DFT results

hybrid DFT (HSE06) gives Al4B2N2As3P [P1, #1] an energy of mixing ΔE_mix (reference states: Al2BNP2 and Al2BNAs2, both in space group Cm) of -0.414 meV atom⁻¹.